| Formula | Symmetry | Case | Method | Remark | Result |
|---|---|---|---|---|---|
| amorphous SiO2 with 4.1 OH per nm² | - | reaction O-H* + HfCp(NMe2)3 → O-Hf(NMe2)3* + CpH (HfCp(NMe2)3 = (cyclopentadienyl)tris(dimethylamido)hafnium), 1.45 nm² cell | rev-vdW-DF2//r2SCAN+rVV10 | not checked against measurements; includes a surface proton's move; one patch of a glass that a learned potential made; the slab has a lower form | reaction energy (from the separated reactants to the adsorbed products) -0.95 eV; reaction energy (from the separated reactants to the separated products) -0.65 eV; desorption energy of the gaseous product 0.30 eV |
| amorphous InGaZnO4 with 6.9 OH per nm² | - | surface Ga atom (bonded to 3 O, and to C of the adsorbate; 1.1 Å below the adsorbate-free surface's top heavy atom) beside intact adsorbed CF2, coverage 0.86 per nm² | PBEsol ΔSCF on r2SCAN+rVV10 geometries | its lab check passed, but had no case like this; one small patch, and a learned potential made the glass; the surface is metastable, as it has a lower form; its calibration, in a metal, may not carry over; a bond of the surface opens | core-level Ga 2p3/2 binding energy (from the vacuum level of the adsorbate-free surface, calibrated to one measured line) 1121.90 eV |
| elemental silicon-I | - | Zn-vacancy complex (V_Si–Zn_Si), charge -2, spin 1, about C3v symmetry, nucleus: Si with 4 Si at 2.36 to 2.37 Å, 3.98 Å from the atom with the most spin, mean of 6 alike | r2SCAN on HSE06 geometries | rough, as it's sensitive to the k-mesh; the isotropic part lacks core polarization | isotropic ²⁹Si hyperfine coupling a -12.6 MHz; axial ²⁹Si hyperfine coupling b (A∥ = a + 2b) -1.86 MHz |
| NiAl (nickel monoaluminide) | Pm-3m | free-standing (110) slab, 0.61 nm thick,, 3 atomic layers, with 8.6 F atoms/nm² adsorbed in an ordered layer on the top face | PBEsol on rescaled r2SCAN geometries | - | density of states at the Fermi level (per atom of the conductor) 0.511 states/(eV atom) |
| amorphous HfO2/amorphous In3GaZn2O8 heterostructure | - | In atom (bonded to 7 O at 2.08 to 2.48 Å; 4.8 Å into the amorphous In3GaZn2O8 from the interface) in a stack | HSE06 | one small model of the interface | intrinsic-atomic-orbital (IAO) charge of In (ground state) 1.18 e |
| bixbyite diindium trioxide | Ia-3 | Y atom occupying an In lattice site (Y_In), C2-symmetric In site, neutral, 1e20 defects/cm³ | r2SCAN + T-matrix and Boltzmann transport | this method missed its lab check | mean phonon-defect scattering rate from the force-constant change alone (0.5 THz) 0.0028 ns⁻¹; mean phonon-defect scattering rate from the force-constant change alone (1 THz) 0.043 ns⁻¹; mean phonon-defect scattering rate from the force-constant change alone (1.5 THz) 0.23 ns⁻¹; mean phonon-defect scattering rate from the force-constant change alone (2 THz) 0.90 ns⁻¹; mean phonon-defect scattering rate from the force-constant change alone (3 THz) 5.6 ns⁻¹; mean phonon-defect scattering rate from the force-constant change alone (4 THz) 5.4 ns⁻¹ |
| non-crystalline In–Ga–Zn oxide with [In]:[Ga]:[Zn] = 5:1:3 | - | O atom (neighbours Ga at 1.82 Å (which has 4 O), In at 2.19 Å (6 O), In at 2.21 Å (6 O); 2.72 Å from the defect) at an O vacancy holding one H (charge +1; as H on metal; the missing O was bonded to 2 In and 1 Zn; nearest metals In at 2.1 Å, In at 2.1 Å, Zn at 2.2 Å, In at 3.2 Å and Zn at 3.2 Å) | LAK on r2SCAN geometries | such values missed their lab check; a learned potential made the glass | quadrupole coupling C_Q of ¹⁷O 3.50 MHz; field-gradient asymmetry η 0.57 |
| amorphous silicon oxycarbide with 9% C and no H (modelled as Si42C10O64) | - | reaction Si-C + HF → Si-F + H-C of one molecule with one Si-C bond, at one 1.97 Å bond picked for a low transition state, with the attacked Si bonded to 2 O and 2 C, and the leaving C to 4 Si at angles of 84°, 104° and 129° to the bond | r2SCAN+rVV10 | this method missed its lab check on reaction energies; the glass is a bond-switching model | free energy of reaction (each gas at 1 bar, 25 °C) -0.30 eV; free energy of reaction (each gas at 1 bar, 400 °C) 0.31 eV; free energy of reaction (each gas at 1 bar, 900 °C) 1.11 eV |
| clean molybdenum (110) surface | - | MoO2Cl2 adsorbed, 1.12 nm² cell | transition-state theory on r2SCAN+rVV10 | a structure isn't fully relaxed; the adsorbed molecule has a nearly broken bond | Arrhenius activation energy of molecular desorption (250 °C) 4.99 eV; log10 of the prefactor of molecular desorption in s⁻¹ (250 °C) 17.9; log10 of the rate constant of molecular desorption in s⁻¹ (150 °C) -41.5; log10 of the rate constant of molecular desorption in s⁻¹ (250 °C) -30.1; log10 of the rate constant of molecular desorption in s⁻¹ (350 °C) -22.4; log10 of the rate constant of molecular desorption in s⁻¹ (450 °C) -16.9 |
| centrosymmetric orthorhombic (Pbcn) HfO2 with Al dopants on 6.25% of the metal sites and dopant-compensating vacancies on 1.56% of the O sites | - | clamped to the polar phase's (001) plane at -1% biaxial strain, in its own lowest orientation, one quasi-random Hf30Al2O63 cell | r2SCAN+rVV10 | not checked against measurements | energy relative to the polar Pca21 film 47.0 meV per formula unit |
| magnesium–silicon neutral-atom pair in isolation | - | lowest electronic state found | scalar-relativistic r2SCAN | - | highest occupied orbital energy (2.4 Å apart) -4.68 eV |
| Rh2Si | Pnma | 0.2 at.% excess Rh | r2SCAN + transition-state theory with r2SCAN vibrations | this method missed its lab check on diffusion in compounds; a lower path may exist | Arrhenius activation energy at 300 °C of the net-transport (not tracer) diffusivity of Rh (along a) 3.39 eV; log10 of the net-transport (not tracer) diffusivity of Rh in cm²/s at 100 °C (along a) -44.8; log10 of the net-transport (not tracer) diffusivity of Rh in cm²/s at 300 °C (along a) -29.8; log10 of the net-transport (not tracer) diffusivity of Rh in cm²/s at 400 °C (along a) -25.4; prefactor of the net-transport (not tracer) diffusivity of Rh (along a) 0.8 cm²/s; activation volume of the net-transport (not tracer) diffusivity of Rh (along a) 1.02 atomic volumes |
| first transition state in the aqueous oxidation of the Si-Si bond of SiH2(SiH3)-SiH3 (a cluster model of silicon) by ClO⁻ | - | 3 further explicit waters, etchant at 1 mol/L, multistep oxidation; at this point: Si-O forms | B3LYP-D4/C-PCM | - | Si-Si distance (bond to the leaving group) 2.339 Å; magnitude of the imaginary frequency 63 cm-1; Si-O distance (forming bond) 2.424 Å; angle between the forming bond and the bond to the leaving group 87 degrees |
| bare Ru(0001) substrate | - | ordered monolayer of the carboxylic acid C12H24O3 (R-COOH → RCOO* + ½ H2, R = 11-hydroxyundecyl), 5.29 molecules per nm², 1 per cell | rev-vdW-DF2 | this kind of calculation missed its lab check | monolayer thickness (from the uncoated surface's top atom to the molecules', not counting H) 17.6 Å |
| perovskite BaTiO3 with 2 Ga substituting for Ti and 1 O vacancy per 8 formula units | - | lowest arrangement found, stress-free, space group P4mm | GGA-PBEsol | not checked against measurements | lowest zone-center optical phonon (39-atom cell, no LO-TO splitting) 57 cm-1; highest zone-center optical phonon (39-atom cell, no LO-TO splitting) 790 cm-1 |
| W5Si3 | I4/mcm | interstitial N | r²SCAN | not checked against measurements | formation energy relative to that of N's most stable site (extreme W-rich limit, where a native defect costs no energy) 0.66 eV; formation energy relative to that of N's most stable site (extreme Si-rich limit, where a native defect costs no energy) 0.78 eV; formation energy relative to that of N's most stable site (chemical potentials midway between their two extremes) 0.42 eV |